Simulation summary

DFT (PBE) gives FeNiBP [Pm] (at 2 GPa) a D(E) averaged from about 0.2 eV below to about 0.2 eV above EF of 0.559 states/eV per atom.